{"compound": "orthorhombic DyCd5", "space_group": "Cmmm", "method": "r2SCAN", "average energy of a set of vacancies [eV]": 0.80}
{"compound": "Be7Cd8SnSi16As32", "space_group": "I-4", "method": "HSE06", "density [g/cm3]": 4.66, "E_compound − E_competing phases [meV/atom]": 77}